Simulation summary

Task: estimate the r2SCAN+rVV10 result for MgHgSe2 (P1) (at 300 K).
Answer: cubic forces at classical thermal displacements percent of harmonic 24, four phonon percent of heat carrying phonons scattering 28 and tunnelling percent of conductivity 16

Q: What does r2SCAN give for SrSnS3 (Pnma) (at 600 K)?
A: The cubic forces at classical thermal displacements percent of harmonic is 26, the four phonon percent of heat carrying phonons scattering is 11 and the tunnelling percent of conductivity is 21.

Task: estimate the r2SCAN result for monoclinic Pt3Si (at 300 K).
Answer: cubic forces at classical thermal displacements percent of harmonic 20, four phonon percent of heat carrying phonons scattering 7 and tunnelling percent of conductivity 7

Task: estimate the r2SCAN result for BaSr2MgSi2O8 (P-3m1, No. 164) (at 600 K).
Answer: cubic forces at classical thermal displacements percent of harmonic 20, four phonon percent of heat carrying phonons scattering 34 and tunnelling percent of conductivity 38

Task: estimate the r2SCAN result for ErBi2O4I (P4/mmm, No. 123) (at 300 K).
Answer: cubic forces at classical thermal displacements percent of harmonic 15, four phonon percent of heat carrying phonons scattering 12 and tunnelling percent of conductivity 4

Task: estimate the r2SCAN+rVV10 result for Ga2S3 (Cmc21) (at 600 K).
Answer: cubic forces at classical thermal displacements percent of harmonic 23, four phonon percent of heat carrying phonons scattering 12 and tunnelling percent of conductivity 16

Q: What does r2SCAN give for cementite-type Co3C (at 300 K)?
A: The cubic forces at classical thermal displacements percent of harmonic is 21, the four phonon percent of heat carrying phonons scattering is 13 and the tunnelling percent of conductivity is 10.

Q: What does r2SCAN give for Hf2ZrPt4Sb4 (I-42m, No. 121) (at 600 K)?
A: The cubic forces at classical thermal displacements percent of harmonic is 21, the four phonon percent of heat carrying phonons scattering is 6 and the tunnelling percent of conductivity is 3.

Task: estimate the r2SCAN+U result for orthorhombic TbCoO3 (at 300 K).
Answer: cubic forces at classical thermal displacements percent of harmonic 14, four phonon percent of heat carrying phonons scattering 4 and tunnelling percent of conductivity 4

Q: What does r2SCAN+rVV10 give for Sr2BiGaS5 (Cmc21, No. 36) (at 600 K)?
A: The cubic forces at classical thermal displacements percent of harmonic is 28, the four phonon percent of heat carrying phonons scattering is 18 and the tunnelling percent of conductivity is 25.

Q: What does r2SCAN+U give for SrMn4O8 (C2/m, No. 12) (at 600 K)?
A: The cubic forces at classical thermal displacements percent of harmonic is 19, the four phonon percent of heat carrying phonons scattering is 13 and the tunnelling percent of conductivity is 11.

Q: What does r2SCAN give for thiospinel MnSc2S4 (at 600 K)?
A: The cubic forces at classical thermal displacements percent of harmonic is 27, the four phonon percent of heat carrying phonons scattering is 11 and the tunnelling percent of conductivity is 9.

Task: estimate the r2SCAN result for CuInSeS (R3m, No. 160) (at 300 K).
Answer: cubic forces at classical thermal displacements percent of harmonic 24, four phonon percent of heat carrying phonons scattering 21 and tunnelling percent of conductivity 1

Task: estimate the r2SCAN+rVV10 result for CuAu-ordered CuAlSe2 (at 300 K).
Answer: cubic forces at classical thermal displacements percent of harmonic 20, four phonon percent of heat carrying phonons scattering 38 and tunnelling percent of conductivity 6

Task: estimate the r2SCAN result for Y2CSe (R-3m, No. 166) (at 300 K).
Answer: cubic forces at classical thermal displacements percent of harmonic 13, four phonon percent of heat carrying phonons scattering 7 and tunnelling percent of conductivity 1

Q: What does r2SCAN+rVV10 give for Cu2WTe4 (P-42m) (at 300 K)?
A: The cubic forces at classical thermal displacements percent of harmonic is 19, the four phonon percent of heat carrying phonons scattering is 9 and the tunnelling percent of conductivity is 1.